{"formula": "CuAu-type copper indium diselenide", "case": "ε_biax = +3% in the (001) plane", "xc": "PET-OMAD-S+D3(BJ) (machine-learned potential)", "average lattice thermal conductivity at 300 K [W/m-K]": 6.571, "basal-plane (⊥ c) lattice thermal conductivity at T = 300 K [W/m-K]": 7.269, "κ_L,c(300 K) [W/m-K]": 5.173, "average lattice thermal conductivity of the isotopically pure crystal at 300 K [W/m-K]": 6.634, "observed": "unstrained CuInSe2 (I-42d): thermal conductivity = 3.7 W/(m K) (298 K); unstrained CuInSe2 (chalcopyrite, I-42d): thermal conductivity = 3.7 W/(m K) (300 K), thermal conductivity = 0.086 W/(cm K)"}
{"formula": "AsB₂P", "sg": "R3m", "case": "2/2 superlattice", "xc": "r2SCAN", "average lattice thermal conductivity at 300 K [W/m-K]": 315.2, "basal-plane (⊥ c) lattice thermal conductivity at T = 300 K [W/m-K]": 399.6, "κ_L,c(300 K) [W/m-K]": 146.4, "average lattice thermal conductivity of the isotopically pure crystal at 300 K [W/m-K]": 338.1}